DFT results

Ag2GeSTe2 [Cmc21], (100) surface, 13.0 Å film
functional: HSEsol
calculated band gap: 1.14 eV

Cd<sub>2</sub>HgSSe<sub>2</sub> [P3m1]
functional: HSE
calculated band gap: 0.85 eV

Be4ZnCd3S2Te6 [Fmm2]
functional: GLLB-SC
calculated band gap: 2.15 eV

BaSrTiSnO<sub>6</sub> [F-43m]
functional: PBEsol0
calculated band gap: 5.38 eV

SnZnGe<sub>2</sub>O<sub>6</sub> [C2/c]
functional: HISS
calculated band gap: 3.71 eV

Hg<sub>4</sub>AgPd<sub>4</sub> [I4/mmm]
functional: GGA-PBEsol
calculated band gap: 0.00 eV

cerium disulfide (CeS<sub>2</sub>) [P4/nmm], (100) face, 12.0 Å film
functional: GGA-PBEsol
calculated band gap: 0.19 eV

HgGeS, (11-20)-oriented film, about 9 Å thick, with Sn for the outermost Ge
functional: SOGGA
calculated band gap: 0.54 eV